DFT results

1. BiC3N3H6S6 [P-1, No. 2]: r2SCAN + spin-orbit coupling magnitude of the valence-band spin splitting 0.00 meV, coefficient α of the SOC-induced valence-band spin splitting 0.00 eV Å, conduction-band spin splitting Δc 0.00 meV, k-linear conduction-band spin-splitting coefficient 0.00 eV Å
2. NbRhCuGa [F-43m, No. 216]: r2SCAN + spin-orbit coupling magnitude of the valence-band spin splitting 5 meV, conduction-band spin splitting Δc 0.00 meV
3. SnH2F4 [Cc, No. 9]: r2SCAN + spin-orbit coupling magnitude of the valence-band spin splitting 2 meV, conduction-band spin splitting Δc 34 meV, k-linear conduction-band spin-splitting coefficient 0.21 eV Å
4. MoO2(OH)2·H2O [Pc]: r2SCAN + spin-orbit coupling magnitude of the valence-band spin splitting 2 meV, conduction-band spin splitting Δc 53 meV, k-linear conduction-band spin-splitting coefficient 0.23 eV Å
5. NaLiSiF6 [P312]: r2SCAN + spin-orbit coupling magnitude of the valence-band spin splitting 0.00 meV, conduction-band spin splitting Δc 0.00 meV
6. C6H8N2O2 [P21/c, No. 14]: r2SCAN + spin-orbit coupling magnitude of the valence-band spin splitting 0.00 meV, coefficient α of the SOC-induced valence-band spin splitting 0.00 eV Å, conduction-band spin splitting Δc 0.00 meV, k-linear conduction-band spin-splitting coefficient 0.00 eV Å
7. C8H10Br2Cl4N6O2Pd [P-1, No. 2]: r2SCAN + spin-orbit coupling magnitude of the valence-band spin splitting 0.00 meV, coefficient α of the SOC-induced valence-band spin splitting 0.00 eV Å, conduction-band spin splitting Δc 0.00 meV, k-linear conduction-band spin-splitting coefficient 0.00 eV Å
8. K3PaO4 [Cmmm, No. 65]: r2SCAN + spin-orbit coupling magnitude of the valence-band spin splitting 0.00 meV, coefficient α of the SOC-induced valence-band spin splitting 0.00 eV Å, conduction-band spin splitting Δc 0.00 meV, k-linear conduction-band spin-splitting coefficient 0.00 eV Å
9. Ra3Cu2H8 [R-3m, No. 166]: r2SCAN + spin-orbit coupling magnitude of the valence-band spin splitting 0.00 meV, coefficient α of the SOC-induced valence-band spin splitting 0.00 eV Å, conduction-band spin splitting Δc 0.00 meV, k-linear conduction-band spin-splitting coefficient 0.00 eV Å
10. LaPS4 [P21/c, No. 14]: r2SCAN + spin-orbit coupling magnitude of the valence-band spin splitting 0.00 meV, coefficient α of the SOC-induced valence-band spin splitting 0.00 eV Å, conduction-band spin splitting Δc 0.00 meV, k-linear conduction-band spin-splitting coefficient 0.00 eV Å
11. Cd3In2Se3S3 [R3]: r2SCAN + spin-orbit coupling magnitude of the valence-band spin splitting 0.00 meV, coefficient α of the SOC-induced valence-band spin splitting 0.07 eV Å, conduction-band spin splitting Δc 0.00 meV
12. Na2Li2SeS [P4mm, No. 99]: r2SCAN + spin-orbit coupling magnitude of the valence-band spin splitting 0.00 meV, conduction-band spin splitting Δc 0.00 meV
13. C20H16N2 [P21, No. 4]: r2SCAN + spin-orbit coupling magnitude of the valence-band spin splitting 0.00 meV, conduction-band spin splitting Δc 0.00 meV
14. Sr3CaTa2O9 [P21/c]: r2SCAN + spin-orbit coupling magnitude of the valence-band spin splitting 0.00 meV, coefficient α of the SOC-induced valence-band spin splitting 0.00 eV Å, conduction-band spin splitting Δc 0.00 meV, k-linear conduction-band spin-splitting coefficient 0.00 eV Å
15. LaIrH6 [R-3m, No. 166]: r2SCAN + spin-orbit coupling magnitude of the valence-band spin splitting 0.00 meV, coefficient α of the SOC-induced valence-band spin splitting 0.00 eV Å, conduction-band spin splitting Δc 0.00 meV, k-linear conduction-band spin-splitting coefficient 0.00 eV Å
16. In2TeSe4 [I4/m, No. 87]: r2SCAN + spin-orbit coupling magnitude of the valence-band spin splitting 0.00 meV, coefficient α of the SOC-induced valence-band spin splitting 0.00 eV Å, conduction-band spin splitting Δc 0.00 meV, k-linear conduction-band spin-splitting coefficient 0.00 eV Å